DFT results

* In3GaTe2Se2 (Cm), 2D form, 2-layer: HSE (remark: doubtful) E_vac − E_VBM 5.55 eV
* B2 TiOs, neutral vacancy on the Os sublattice (V_Os), 32 atoms/cell: GGA-PBEsol mean outward displacement of first-shell atoms from the defect site -0.066 angstrom, greatest distance moved by any host atom 0.066 angstrom
* MgZnTe2 (P3m1), Cl at the Te position (Cl_Te) (next to 3 Mg and 1 Zn), 1 of 18 replaced: GGA-PBEsol lattice parameter along the a axis 4.398 angstrom, c 7.324 angstrom, average distance from the dopant site to its 4 nearest neighbors 2.863 angstrom, per-atom volume change ΔV/V0 0.105 %
* Ti6CN5 (C2/m): r²SCAN DOS within ~0.4 eV of EF 0.376 states/eV per atom
* Co6Pd (C2/m): MEAM (force field) (remark: without LO-TO splitting) highest phonon wavenumber at q = 0 (without LO–TO splitting) 359 cm⁻¹
* CdZnS2 (R3m): HSE06@PBE calculated smallest direct gap 2.306 eV
* Mg2SSe (I-4m2), neutral Mg self-interstitial (Mg_i), 32 atoms/cell: GGA-PBE greatest distance moved by any host atom 0.200 angstrom
* WSeTe, Sb at the W position (Sb_W) in a sheet, 1 of 12 replaced: r²SCAN+D3(BJ)-ATM (remark: doubtful) total spin moment ms of the cell 1 Bohr magnetons